DFT results

Task: estimate the mBJ result for orthorhombic CdCoF4 [#65] (lattice fixed to that of MgCoF4).
Answer: highest spin magnetic moment among all atomic sites 2.833 Bohr magnetons

Measurements on Fe2O3 (α, corundum, R-3c) find an ordered moment of 5 μB (for Fe).
Q: What does WC give for alpha-diiron trioxide [#167] (magnetic moments reversed on every other (10-10) plane)?
A: The highest spin magnetic moment among all atomic sites is 3.441 Bohr magnetons.

Q: What does PBE give for orthorhombic Y3Ni8B6 [#69]?
A: The highest spin magnetic moment among all atomic sites is 0.000 Bohr magnetons.

Task: estimate the WC result for a sheet of CrPCl (+2% uniaxial strain in its plane, at right angles to a shortest lattice vector).
Answer: highest spin magnetic moment among all atomic sites 2.361 Bohr magnetons, strain energy 2.220 meV atom⁻¹ and 2D uniaxial stress σ (positive in tension) 1.039 N/m

Task: estimate the PBE+U result for tetragonal K2Ni4Zn2O7 [#136].
Answer: highest spin magnetic moment among all atomic sites 1.770 Bohr magnetons

Q: What does PBEsol give for monoclinic VCuBr2F [#10]?
A: The highest spin magnetic moment among all atomic sites is 1.942 Bohr magnetons.

Task: estimate the r²SCAN result for cubic Na4Fe3ZnF12 [#229].
Answer: highest spin magnetic moment among all atomic sites 3.700 Bohr magnetons

Task: estimate the PBE+U result for orthorhombic Sr4FeNbO8 [#65].
Answer: highest spin magnetic moment among all atomic sites 4.290 Bohr magnetons

Q: What does PBE give for tetragonal MnRu15Al4 [#123]?
A: The highest spin magnetic moment among all atomic sites is 1.950 Bohr magnetons.

In experiments on La2CoO4 (phase not stated), the ordered moment is 2.9 μB (single crystal, for Co, same in both magnetic phases, not corrected for zero-point reduction, neutron diffraction).
Q: What does PBEsol give for tetragonal La2CoO4 [#139] (ferromagnetic configuration)?
A: The highest spin magnetic moment among all atomic sites is 1.378 Bohr magnetons.

Q: What does RPBE give for rhombohedral AlBiFe2O6 [#146] (lattice fixed to that of ScBiFe2O6)?
A: The highest spin magnetic moment among all atomic sites is 3.809 Bohr magnetons.

Task: estimate the PBE+U result for tetragonal Tl2CoP2O7 [#113].
Answer: highest spin magnetic moment among all atomic sites 2.730 Bohr magnetons

Q: What does PBE0 give for rhombohedral NaLa2FeO6 [#148]?
A: The highest spin magnetic moment among all atomic sites is 2.671 Bohr magnetons.

Task: estimate the PBE+U result for PbFeNb2O7 [Cmc21].
Answer: highest spin magnetic moment among all atomic sites 3.730 Bohr magnetons

Task: estimate the PBE result for LuFe2Si3 [I4/mmm].
Answer: highest spin magnetic moment among all atomic sites 0.980 Bohr magnetons

Q: What does r²SCAN give for Ca2InVO5 [Ima2]?
A: The highest spin magnetic moment among all atomic sites is 1.800 Bohr magnetons.

Task: estimate the PBE+U result for monoclinic Fe5CrO8 [#10].
Answer: highest spin magnetic moment among all atomic sites 4.250 Bohr magnetons

Q: What does rev-vdW-DF2 give for Cr2OSeCl2 [Pmm2] (on the lattice of Cr2OSeBr2)?
A: The highest spin magnetic moment among all atomic sites is 3.073 Bohr magnetons.

Task: estimate the LDA+U result for rhombohedral AgCrSSe [#160] (+1.5% uniaxial strain parallel to [0001]).
Answer: highest spin magnetic moment among all atomic sites 3.219 Bohr magnetons

Task: estimate the r²SCAN result for NaCr11O17 [R3m].
Answer: highest spin magnetic moment among all atomic sites 3.500 Bohr magnetons

Q: What does RPBE give for orthorhombic ordered MnS0.5Se0.5 [#21] (+1.12% [001]/[100] shear strain)?
A: The highest spin magnetic moment among all atomic sites is 4.210 Bohr magnetons.

Task: estimate the PBE result for rutile molybdenum(IV) oxide [#136] (uniaxial ε_[001] = +3.6%, ε⊥ = 0).
Answer: highest spin magnetic moment among all atomic sites 1.167 Bohr magnetons, strain energy 20.24 meV atom⁻¹ and uniaxial stress (tension positive) 15.55 GPa

Task: estimate the r²SCAN result for Ag2CoCrO4 [C2/m].
Answer: highest spin magnetic moment among all atomic sites 2.860 Bohr magnetons

Q: What does r²SCAN give for tetragonal NaNiRhF6 [#102]?
A: The highest spin magnetic moment among all atomic sites is 1.760 Bohr magnetons.